| compound | system | theory | remark | quadrupole coupling C_Q of ⁷¹Ga [MHz] |
|---|---|---|---|---|
| a-InGaZnO4 obtained at a quenching rate of 270 K ps⁻¹ | Ga atom (bonded to 5 O; 3.59 Å from the defect) at interstitial H (charge -1; as H on metal; nearest metals Zn at 1.6 Å, In at 1.9 Å, Zn at 2.9 Å, In at 3.1 Å and Ga at 3.2 Å) | HSE06 on r²SCAN geometries | such values missed their lab check; a learned potential made the glass; usually not the lowest form at this charge | -32.7 |